Computed values

GGA-PBEsol run on Ba2PdLi [R3m] (remark: without LO-TO splitting) finished: highest optical phonon frequency at Γ = 345 cm⁻¹
PET-MAD-S 1.6 (machine-learned potential) run on CeMg2Si2-type BaPd2As2 finished: lowest Γ-point phonon frequency excluding acoustic modes (imaginary reported as negative) = 82.03 cm⁻¹
HSE06+BSE run on CsGeSbBr6 [P312], constrained to the CsSnSbBr6 lattice finished: binding energy E_bind of the lowest momentum-direct exciton = 1.038 eV
HSE run on FrNaCuPo2 [I-4m2] finished: density of states N(E) averaged over approximately E_F ± 0.2 eV = 0.445 states/eV per atom
GGA-PBEsol run on NbIrGe [P-6m2] finished: room-temperature resistivity = 23 μΩ-cm
GGA-PBEsol run on Sc3AlO [Pm-3m] finished: compression modulus = 111 GPa
r²SCAN run on Sc3N2 [P-3m1], +1.5% biaxial strain in the (0001) plane (remark: without LO-TO splitting) finished: highest optical phonon frequency at Γ = 525 cm⁻¹
vdW-DF-cx run on LaAuZnGa2 [I-4m2] finished: density of states N(E) averaged over approximately E_F ± 0.2 eV = 0.364 states/eV per atom